amorphous In-Ga-Zn-O (In:Ga:Zn = 1:2:1), In atom (with a share of the trapped electrons; neighbours O at 2.12, 2.15, 2.19 and 2.29 Å; nearest metal Ga at 2.53 Å; 1.76 Å from the defect) at an O vacancy holding one H (charge -1; as H on metal; the missing O was bonded to 1 In, 2 Ga and 1 Zn; nearest metals Ga at 1.6 Å, In at 1.8 Å, Ga at 2.1 Å, Zn at 2.6 Å and Zn at 3.6 Å) by LAK on r2SCAN geometries (remark: such values missed their lab check, which had only other elements; a learned potential made the glass; metals trap two of the electrons, and in HSE06 such forms are almost never as stable as charge +1) -> quadrupole coupling C_Q of ¹¹⁵In -270 MHz, field-gradient asymmetry η 0.74
thermal atomic layer deposition of WSi2 on Si-terminated tetragonal WSi2(112) using W((CH3)3CN)2(N(CH3)2)2 followed by Si3H8, doses: 10 Pa for 2 s then 100 Pa for 10 s, with 5 s purges by a mean-field microkinetic model on optB88-vdW//rev-vdW-DF2 (worse than guessing on published processes) (remark: this model missed its lab check; growth from the precursor alone may be false; the model has no sink for the precursor's carbon, so any that stays limits growth; saturation is unsure, as dense layers rebuild the surface; no growth of WSi2, with solid Si3N4 favoured; that may be false, as this functional puts deposition too far uphill) -> net Si growth per cycle (100 °C) 0.00 atoms/nm², net W growth per cycle (100 °C) 0.00 atoms/nm², net Si growth per cycle (200 °C) 0.00 atoms/nm², net W growth per cycle (200 °C) 0.00 atoms/nm², net Si growth per cycle (400 °C) 0.00 atoms/nm², net W growth per cycle (400 °C) 0.00 atoms/nm²
Si(111) bearing one H per top Si atom, following adsorption of 2.6 HCl per nm², simulation cell with a 1.15 nm² cross-section parallel to the surface by r2SCAN+rVV10 (remark: a rebuilt layer, which a real surface needn't reach; from a provisional projection) -> mean Cl-Si ICOHP (added Cl bonded to 1 Si) -7.26 eV, mean Cl-Si bond order ICOBI (added Cl bonded to 1 Si) 0.89
bare Ru(0001) versus amorphous Si3N4 with 4.3 NH2 and 4.3 NH per nm², initial uptake of bis(2,4-dimethylpentadienyl)ruthenium with no inhibitor, precursor at 10 Pa by transition-state theory on rev-vdW-DF2//r2SCAN+rVV10 (no better than guessing on published processes) (remark: this method missed its lab check on sticking probabilities; first steps on ideal surfaces, not a film's selectivity; one patch of a glass that a learned potential made; the slab has a lower form; this approach missed its lab check on selectivity; uptake on Ru(0001) may be too high) -> log10 of the uptake rate on Ru(0001) over that on Si3N4 (150 °C) 13.0, log10 of the uptake rate on Ru(0001) over that on Si3N4 (250 °C) 10.3, log10 of the uptake rate on Ru(0001) over that on Si3N4 (350 °C) 9.2
pristine Cu(111), reaction [CH3S]* + HfCl4 → Cl* + [CH3S]HfCl3 at a full inhibitor layer of methanethiol (bound by MeSH → CH3S* + ½ H2; 6.1 per nm²), less one molecule per cell,, surface cell area 1.48 nm², p = 10 Pa by transition-state theory on rev-vdW-DF2//r2SCAN+rVV10 (remark: not checked against measurements; no saddle was found; the products lie above the transition state; with estimated vibrations) -> log10 of the reaction probability per collision (250 °C) -4.7
beta-gallium(III) oxide [C2/m], C-for-O substitution neighboring a N-for-O substitution, charge 0, spin 1/2, on the O site with 3 Ga at a mean 1.87 Å and the O site with 3 Ga at a mean 1.87 Å, about Cs symmetry, nucleus: N with 1 C at 1.43 Å and 3 Ga at 1.97 to 2.06 Å, part of the defect, 1.43 Å from the atom with the most spin by PBEsol on HSE06 geometries (remark: this charge is never the stable one; the sign means little, as η is near 1) -> quadrupole coupling eQVzz/h of ¹⁴N -1.76 MHz
dissociation of SiBr2I into SiBr2 and I in the gas phase by B2GP-PLYP-D3(BJ)//ωB97X-D3(BJ) (remark: not checked against measurements) -> bond dissociation energy at 0 K 1.51 eV
bare Mo(110), O atom (bonded to 3 Mo of the surface) of reacted SOCl2 (split into S (on Mo), O (on Mo) and 2 × Cl (on Mo)), coverage 0.89 per nm² by RPBE ΔSCF on r2SCAN+rVV10 geometries (remark: other products may be lower) -> core-level O 1s binding energy (from the Fermi level, calibrated to one measured line) 530.28 eV
fragmentation of gaseous PH2(NH2) into PH2 and NH2⁻ upon electron capture by PBE0-D3(BJ)//ωB97X-D3(BJ) (remark: not checked against measurements) -> thermochemical threshold energy at 0 K 2.59 eV
gaseous Mg(OEt), name: ethoxomagnesium by binary-encounter-Bethe (BEB) theory on Hartree-Fock orbitals with an ωB97M-V threshold (remark: not checked against measurements) -> electron-impact ionization rate coefficient (Maxwellian electrons, kT = 2 eV) 8.9e-16 m³/s, electron-impact ionization rate coefficient (Maxwellian electrons, kT = 3 eV) 4.5e-15 m³/s, electron-impact ionization rate coefficient (Maxwellian electrons, kT = 5 eV) 2.1e-14 m³/s, electron-impact ionization rate coefficient (Maxwellian electrons, kT = 10 eV) 8.5e-14 m³/s
Si2Cl6 on an isolated h-BN monolayer (no support), associative (non-dissociative) adsorption at 0.74 nm⁻² by r2SCAN+rVV10 -> deformation energy of the surface 0.00 eV, deformation energy of the adsorbate 0.07 eV, interaction energy of the deformed adsorbate and surface -0.52 eV, nonlocal dispersion term of the adsorption energy -0.37 eV
antimonselite (antimony triselenide), Si-for-Sb substitution, substituting at Wyckoff site 4c with 5 Se around it at a mean 2.84 Å, best-case growth environment for doping, Si at -0.54 eV and Sb at 0 eV versus their elemental reservoirs by r2SCAN+rVV10 with HSE06 band edges (remark: not checked against measurements) -> formation energy with Fermi level at valence band top (charge -1) 2.17 eV
polar orthorhombic (Pca21) HfO2 with Ca on 9.38% of the cation sites and compensating vacancies on 4.69% of the O sites, stress-free, one quasi-random Hf29Ca3O61 cell, single domain, axis 1 the long one and 3 along the polarization as counted from fluorite by r2SCAN (remark: not checked against measurements; the polar phase is strongly distorted; a more distorted form of the stress-free polar phase is lower) -> elastic constant C11 308 GPa, elastic constant C22 383 GPa, elastic constant C33 392 GPa, elastic constant C23 129 GPa, elastic constant C13 106 GPa, elastic constant C12 124 GPa
bare C54-TiSi2(001), surface Ti atom (bonded to 8 Si, and to N of the adsorbate; 0.1 Å below the adsorbate-free surface's top heavy atom) beside adsorbed atomic N, coverage 0.64 per nm² by RPBE ΔSCF on r2SCAN+rVV10 geometries (remark: its lab check passed, but had no case like this; the thin slab distorts; the surface is metastable, as it has a lower form) -> core-level Ti 2p3/2 binding-energy shift (relative to the substrate's own line) 0.49 eV
gaseous GaBr2, name: gallium dibromide by ωB97M-V//ωB97X-D3(BJ) -> Br 4p share of the orbital emptied by vertical ionization 43 %, Ga 4s share of the orbital emptied by vertical ionization 36 %, Ga 4p share of the orbital emptied by vertical ionization 16 %, share of the orbital emptied by vertical ionization that lies outside the free atoms' occupied shells 6 %, root-mean-square radius of the orbital emptied by vertical ionization 2.1 Å
unsupported 3-cation-layer Hf0.5Zr0.5O2 (100) slab cleaved from the antipolar Pbca phase, 10.0 x 5.2 x 5.1 Å reference cell for hkl, interleaved Hf and Zr planes, uncovered surfaces by HSE06 on r2SCAN+rVV10 geometries (remark: not checked against measurements; it may have no barrier to the lower form; only metastable; the k-mesh can miss a band edge) -> ionisation energy (face with the higher vacuum level) 8.08 eV, ionisation energy (face with the lower vacuum level) 7.85 eV, electron affinity (face with the higher vacuum level) 3.12 eV, electron affinity (face with the lower vacuum level) 2.89 eV, calculated band gap (counting any surface states) 4.96 eV